[HISS] monoclinic HfO2 (P21/c), Rh on Hf's site, net spin 3 μB at charge +2 and 2 μB at charge +1 (remark: the same atoms are lower as another defect; the spin is unsure; a lower electronic state was found; such values missed their lab check): emission bandwidth at 0 K for electron capture by a center of charge +2 = 0.54 eV